Simulation summary

| Crystal | System | Functional | Remark | Lowest-energy charge state over the entire Si₀.₅Ge₀.₅ bandgap [e] |
|---|---|---|---|---|
| Si_2Ge≡Ge• dangling bond with added Cl, near the SiO₂/relaxed Si₀.₅Ge₀.₅(001) interface | located in Si₀.₅Ge₀.₅, interface 1 at a distance of 1.4 Å | r²SCAN | one site in one model; shallow levels aren't counted; a lower structure may be missing | 0.00 |